| Compound | Symmetry | Theory | Result |
|---|---|---|---|
| monoclinic Ba-Rh-Ag compound Ba6RhAg2 | P21/c | DFT-r2SCAN | field gradient Vzz (Rh) 0.95 ×10²¹ V/m²; field gradient's asymmetry (Rh) 0.62; field gradient Vzz (Ag) 3.54 ×10²¹ V/m²; field gradient's asymmetry (Ag) 0.79 |
| rhombohedral cesium neptunium oxide (Cs6NpO6) | R-3 | DFT-r2SCAN | bulk modulus 24 GPa |
| Hf3RhIrCuAl3 | P-6 | DFT-r2SCAN | mean Bader charge (Hf) 1.63 e; mean Bader charge (Rh) -2.52 e; mean Bader charge (Ir) -3.10 e; mean Bader charge (Cu) -2.65 e; mean Bader charge (Al) 1.13 e |
| 4H-silicon carbide | - | r2SCAN shifted to the HSE06 gap | onset of direct absorption at 1 per μm 4.96 eV; calculated onset above band gap 1.82 eV; onset of direct absorption at 10 per μm 5.47 eV; direct absorption at 589 nm 0.00 per μm; efficiency of an ideal solar cell 0.5 μm thick by direct absorption 0.0 % |
| cubic Mn-Co compound MnCo2 | Fd-3m | DFT-r2SCAN | mean Bader basin volume (Mn) 11.9 Å³; mean Bader basin volume (Co) 12.5 Å³ |
| trigonal manganese ferrocyanide (Mn2Fe(CN)6) | P-31m | DFT-r2SCAN | Neel temperature 29 K; mean field temperature 46 K; Curie Weiss temperature -27 K; magnon bandwidth 5.1 meV; fastest magnon speed 1.6 km/s |
| orthorhombic Sc-Pd-Al compound Sc6PdAl5 | Cmmm | DFT-r2SCAN | permittivity at 633 nm (ε1) -0.31; permittivity at 633 nm (ε2) 23 |
| orthorhombic tantalum dioxychloride (TaO2Cl) | Cmcm | DFT-HSE06 | calculated band gap 3.60 eV |
| monoclinic zinc zirconium fluoride (ZnZr2F11) | C2/c | DFT-r2SCAN | mean Bader charge (Zn) 1.57 e; mean Bader charge (Zr) 2.91 e; mean Bader charge (F) -0.67 e |
| rhombohedral Fe8GeSi3Ti4 | R-3m | DFT-r2SCAN | distance to the next valence band 0.00 eV |
| monoclinic O8Te2TlY | C2/c | DFT-r2SCAN | electrons per atom (filled shells, Te 5s) 0.7; band centre from the valence band top (filled shells, Te 5s) -10.25 eV; electrons per atom (filled shells, Te 5p) 1.3; band centre from the valence band top (filled shells, Te 5p) -6.05 eV; electrons per atom (filled shells, O 2p) 5.0; band centre from the valence band top (filled shells, O 2p) -3.01 eV |
| monoclinic B2Dy5F9O6 | C2/c | DFT-r2SCAN | electrons per atom (filled shells, Dy 5d) 1.0; band centre from the valence band top (filled shells, Dy 5d) -3.45 eV; electrons per atom (filled shells, B 2p) 1.0; band centre from the valence band top (filled shells, B 2p) -4.18 eV; electrons per atom (filled shells, O 2p) 4.9; band centre from the valence band top (filled shells, O 2p) -2.26 eV |
| CsRbLi4Sb2 | Pmm2 | r2SCAN+rVV10 shifted to the HSE06 gap | refractive index at 589 nm (along a) 2.85; refractive index at 589 nm (along b) 3.14; refractive index at 589 nm (along c) 3.05 |
| tetragonal Ti-Ir-Pd compound TiIr2Pd | P4/mmm | DFT-r2SCAN | reflectance (450 nm) 68 %; reflectance (550 nm) 65 %; reflectance (633 nm) 64 %; reflectance (650 nm) 64 % |
| orthorhombic bismuth sulfochloride (BiSCl) | Pnma | r2SCAN+rVV10 | mean Bader charge (Bi) 1.50 e; mean Bader charge (S) -0.86 e; mean Bader charge (Cl) -0.65 e |
| triclinic rubidium iron bromide (Rb2Fe2Br7) | P1 | r2SCAN+U+rVV10 | other spins edge below the valence band top 0.52 eV; other spins edge above the conduction band bottom 1.88 eV |